With r2SCAN, we obtain for rhombohedral Ni3 O6 Te1 (R3) a ρ_calc of 6.42 g/cm³, an energy relative to the most stable decomposition products of -36 meV atom⁻¹ and an atomization energy per atom of 4.50 eV atom⁻¹.
Calculations on tetragonal B5 C1 Rb1 (I4/mmm) with r2SCAN yield a shear modulus μ of 143.2 GPa and a tensile modulus of 327 GPa.